First-principles data

We ran LDA+SOC on LaRh3In4 (Im-3m) (remark: doubtful: it includes the strain energy of another functional's geometry) and found that its alloy formation enthalpy from the Pm-3m parent compounds RhIn and LaIn is 522.6 meV per atom.